Calculated properties

[HSE06 on r²SCAN+rVV10 geometries] strontium-doped HfO₂, antipolar orthorhombic phase (Pbca), 3.12% of cation sites doped, 1.56% of oxygen sites vacant as compensation, -1% biaxial strain relative to the polar phase's (001) plane, lowest-energy orientation for this phase, one Hf₃₁SrO₆₃ SQS cell (remark: not checked against measurements): highest filled level relative to the polar Pca21 film's (aligned at the anions) = -0.10 eV, lowest empty level relative to the polar Pca21 film's (aligned at the anions) = 0.32 eV
[ωB97M-V/C-PCM//B3LYP-D4] aqueous cleavage of the Sn-O bond of Sn(OH)3-OIn(OH)2(H2O) (a cluster model of an oxide of In, Ga, Zn or Sn, such as IGZO or ITO) by F⁻, 3 additional explicit waters, etchant concentration 1 mol/L, via initial coordination of the entering group to the metal (remark: this method missed its lab check; the metal has fewer neighbors than in many solids, so may react far more easily than its film; the metal may hold too few waters; ωB97M-V's barriers on metals are below measured ones; forms with a further bridge, which can be much lower, were left out): Gibbs energy barrier at 25 °C (largest rise from the reactants or any minimum reached first) = 46.5 kJ/mol, log10 of the Eyring rate per bond in s⁻¹ (25 °C, 1 mol/L of etchant) = 4.7
[PBE0-D3(BJ)] gaseous Al(EtCp)(CH3)2: shortest Al-C distance (centre to ligand) = 1.970 Å, longest Al-C distance (centre to ligand) = 2.332 Å, intrinsic atomic orbital charge on the central Al = 1.16 e, Bader charge on the central Al = 2.33 e
[harmonic transition-state theory on optB88-vdW//rev-vdW-DF2] dissociation of adsorbed Al(CH₃)₂Cl into adsorbed Al(CH₃)₂ and Cl on Mo(321) (remark: the same calculation in rev-vdW-DF2 missed its lab check on barriers; it probably has a faster way to split; no saddle, as the path falls straight to the products): log10 of the backward rate constant in s⁻¹ (300 °C, per site at unit coverages) = 6.0, log10 of the reaction probability per collision from the gas (300 °C) = 0.0
[hybrid DFT (HSE06)] β-trisilicon tetranitride, Ge at the N position, charge +2, spin 1/2, on the N site with 3 Si at a mean 1.73 Å, about C1 symmetry, nucleus: Si with 3 N at 1.70 to 1.71 Å and 1 Ge at 2.23 Å, 2.23 Å from the atom with the most spin (remark: this charge is never the stable one; the isotropic part lacks core polarization): principal ²⁹Si hyperfine value (smallest in size) = -8.90 MHz, principal ²⁹Si hyperfine value (middle in size) = -9.46 MHz, principal ²⁹Si hyperfine value (largest in size) = -22.4 MHz
[harmonic transition-state theory on optB88-vdW//rev-vdW-DF2] reaction between adsorbed Al(CH₃CH(CH₂)CH₃)3Cl and adsorbed Rh(PF₃)₂ that produces adsorbed Al(CH₃CH(CH₂)CH₃)2Cl and adsorbed Rh(CH₃CH(CH₂)CH₃)(PF₃)₂ on RhAl(110) terminated by aluminum and rhodium (remark: the same calculation in rev-vdW-DF2 missed its lab check on barriers): log10 of the forward rate constant in s⁻¹ (200 °C, per site at unit coverages) = 1.0, log10 of the forward rate constant in s⁻¹ (300 °C, per site at unit coverages) = 3.0, log10 of the forward rate constant in s⁻¹ (400 °C, per site at unit coverages) = 4.5
[harmonic transition-state theory on rev-vdW-DF2] the reaction Ru(CH2CHCH2)(CH2CHCH)* → Ru(CH2CHCH2)* + CH2CHCH* on Ru(0001) (remark: this method missed its lab check on barriers): log10 of the forward rate constant in s⁻¹ (200 °C) = 8.1, log10 of the forward rate constant in s⁻¹ (300 °C) = 9.1, log10 of the forward rate constant in s⁻¹ (400 °C) = 9.8, log10 of the backward rate constant in s⁻¹ (300 °C, per site at unit coverages) = 9.5
[HSE06+rVV10 on r²SCAN+rVV10 geometries] one V atom on a free-standing trigonal-prismatic (1H) WS₂ monolayer lacking one S atom in the upper face and the S atom directly beneath it, adsorption minimum, periodically repeated 79-atom sheet: highest filled level relative to the vacuum (on the atom's side) = -5.54 eV, lowest empty level relative to the vacuum (on the atom's side) = -3.86 eV
[ωB97M-V//ωB97X-D3(BJ)] the gas-phase dissociation Mo(CO)5(N2)⁺ → Mo(CO)4(N2) + CO⁺ (remark: not checked against measurements; far from the other functionals): dissociation energy at 0 K = 8.00 eV
[PBEsol on r²SCAN geometries] Cl/Si(100)-(2×1) (two Cl per dimer, one on each atom), one impact of a neutral 35 eV Ar atom, incident along the normal, aimed at a point 0.1 Å from the middle of the widest gap between the top atoms, on a line that passes 1.90 Å from Si 1.2 Å below the top and 0.15 Å from Si 2.5 Å below the top, slab at 0 K, at the moment of the greatest force on the projectile (remark: not checked against measurements; one trajectory, not a mean): potential energy (relative to the slab at rest and the projectile far away) = 17.28 eV
[ωB97M-V//ωB97X-D3(BJ)] gas-phase elimination of an atomic bromine anion from SiFClBr⁻ to leave SiFCl (remark: not checked against measurements): dissociation energy at 0 K = 1.60 eV
[r²SCAN-D4//ωB97X-D3(BJ)] pre-reactive complex for gas-phase ligand exchange between MoF₆ and Al(C₂H₅)₃ to form Mo(C₂H₅)F₅ and Al(C₂H₅)₂F, S = 0 (remark: not checked against measurements): enthalpy at 298 K relative to the separated reactants = -39.8 kJ/mol